Calculated properties

formula & space group & system & functional & result \\
\hline
NbO$_2$I & Ama2, orthorhombic & - & r2SCAN+rVV10 & computed E$_g$ 1.00 eV \\
Hf$_3$N$_2$ & P-3m1, trigonal & - & r2SCAN+rVV10 & atomic volume 13.7 Å³ per atom \\
Ca$_2$MnSbO$_6$ & P-1, triclinic & - & r2SCAN+U & atomic volume 11.7 Å³ per atom \\
fluorite-type ScH2 & Fm-3m & - & DFT (PBE) & rigidity modulus 66 GPa; modulus of elasticity 161 GPa \\
K$_2$NaTlP$_2$ & Ibam, orthorhombic & - & hybrid DFT (HSE06) & computed smallest direct gap 1.37 eV \\
LaAsSe & Pnma, orthorhombic & - & r2SCAN+rVV10 & atomic volume 25.5 Å³ per atom \\
La$_8$Ni$_5$In$_3$I$_3$ & P-6m2, hexagonal & - & the learned potential PET-OMATPES, at its own relaxed structure and not DFT's & V$_0$ (MLIP-relaxed structure) 31.41 Å³ per atom; E$_f$ (MLIP energies, MLIP-relaxed geometries) -0.712 eV per atom; energy relative to competing phases from a machine-learning potential at its own optimized geometries 79 meV/atom \\
KV$_3$O$_5$ & P2$_1$, monoclinic & - & r2SCANh & r²SCANh bandgap E$_g$ 1.92 eV; E$_g$,dir − E$_g$ (r2SCANh) 0.13 eV \\
Fe$_8$Rh$_3$Al & Imm2, orthorhombic & - & DFT (r2SCAN) & net magnetization 2.04 μ_B/atom \\
Li4CrF7 & F-43m & - & PBE+U & frequency of the most intense infrared-active mode 420 1/cm; IR intensity of the strongest mode 2844 km/mol per formula unit; volume-normalised total infrared band strength 24.75 km/mol per Å³; relative contribution of the strongest band to the total infrared intensity 79 %; highest zone-centre vibrational wavenumber excluding the longitudinal-optical (LO) shift 647 1/cm \\
LuOs$_3$B$_2$ & P6/mmm, hexagonal & - & DFT (PBE) & bulk modulus B 263 GPa \\
LiCu$_2$IO$_6$ & C2/m, monoclinic & - & DFT (r2SCAN) & net magnetization 0.00 μ_B/atom \\
Zr3Pt3BeSi2 & P-62m & no spin & DFT (r2SCAN) & density ρ 10.73 g cm⁻³; cohesive energy 6.37 eV per atom; N(E$_F$) 0.60 per eV per atom \\
Rb$_2$AgF$_6$ & I4/mmm, tetragonal & - & DFT (r2SCAN) & energy cost of F$_2$ loss 1.80 eV per molecule; first-step weight loss due to F$_2$ release 4.8 % \\
Ba$_3$ZnO$_4$ & R-3c, rhombohedral & - & DFT (r2SCAN) & density ρ 6.03 g cm⁻³; formation energy with respect to competing phases 27 meV/atom; cohesive energy 4.87 eV per atom \\
CsInCl$_2$ & R-3m, rhombohedral & - & r2SCAN+rVV10 & density ρ 3.65 g cm⁻³; cohesive energy 3.11 eV per atom \\